DD-PBE0 on HSE06 geometries predicts that the point defect C_i in diamond cubic Si (charge -1, spin 1/2, about Cs symmetry, nucleus: Si with 4 Si at 2.32 to 2.36 Å, 3.68 Å from the atom with the most spin, mean of 2 alike) has a spin density integrated over the atom's Voronoi cell of 0.026 electrons.
HSE06 predicts that the point defect W_i in 4H-SiC (4H polytype, charge +1, spin 1/2, about C3v symmetry, nucleus: Si with 4 C at 1.88 to 1.89 Å, 3.67 Å from the atom with the most spin, mean of 3 alike) has a spin density integrated over the atom's Voronoi cell of 0.006 electrons, a s-orbital spin population in the atom's PAW sphere of 0.002 electrons and an atomic p spin population ρp (PAW sphere) of 0.003 electrons.